First-principles data

| Crystal | Symmetry | System | observed | Method | Remark | Result |
|---|---|---|---|---|---|---|
| Ta4CoSi(101) slab | P4/mcc, #124 | 5.8 Å film | - | HSE06 hybrid DFT | - | calculated energy band gap 0.00 eV |
| ordered LaNiAs0.5P0.5 | P-6m2, #187 | - | - | GGA-PBEsol | - | average DOS within approximately ±0.4 eV of the Fermi level 0.544 states/eV per atom |
| HfTi3Ga2 | Pmc21 | neutral Ti-on-Ga antisite (next to 1 Hf and 8 Ti), 24-atom cell, from the pure elements | - | r²SCAN-L | doubtful: it includes the strain energy of another functional's geometry | energy of formation 1.90 eV |
| cubic Y2O3 | Ia-3 | - | formation enthalpy = -455.4 kcal/mol, or -3.95 eV/atom (cubic, 298 K) | LAK | doubtful: it includes the strain energy of another functional's geometry | enthalpy of formation -3.94 eV/atom |
| CaYAgAl(110) slab | F-43m, #216 | 12.8 Å film | - | GGA-PBEsol | - | work function φ 3.42 eV |
| CaAg4P2 | Cmmm, #65 | - | - | GGA-PBEsol | - | cell parameter a 4.106 Å; lattice parameter b 14.72 Å; lattice constant c 4.098 Å |
| Ca3SiO | Pm-3m, #221 | point defect Sn_Si, 1 in 7 | - | AM05 | - | calculated energy gap between occupied and unoccupied states 0.000 eV |
| Y3Au2Ge4 | C2/m | - | - | PET-MAD-S 1.6 (machine-learned potential) | - | enthalpy of formation -0.82 eV/atom |
| CsRbSnBr6 | F-43m, #216 | - | - | optB88-vdW | doubtful: it includes the strain energy of another functional's geometry | enthalpy of formation -1.55 eV/atom |
| VB2 | P-3m1 | Te substituting for B, 1 in 36 | - | PET-MAD-S 1.6 (machine-learned potential) | - | ΔE_sub 11.26 eV |
| Nb3Te4 | P63/m, #176 | - | - | MS0 | - | average DOS within approximately ±0.4 eV of the Fermi level 0.413 states/eV per atom |
| Sn2ZrF8 | C2/m, #12 | 2D form, 1 layer | - | DFT-LDA | doubtful | hole effective mass (harmonic mean over directions) 1.652 m0 |
| Ta6VC7 | R-3m, #166 | point defect Nb_Ta (site 3 of 3), 4.17% Nb | - | AM05 | doubtful: the cells may differ in a second way, such as a distortion that only some of them made, so their differences needn't come from the stated change | average DOS within approximately ±0.4 eV of the Fermi level 0.350 states/eV per atom |
| LaVO3 | Pnma | (100) surface, 8.2 Å film | - | GGA-PBEsol | not the ground state | magnetic moment per atom 0.40 μB per atom |
| CsH(10-10) slab | P63/mmc, #194 | 11.2 Å film | - | GGA-PBEsol | - | electron affinity 0.51 eV |
| Sr2Au4Zn3Ga | P-4m2 | neutral Ga-on-Au antisite (site 2 of 3), 30-atom cell, from the pure elements | - | GGA-PBEsol | - | energy of formation 0.31 eV |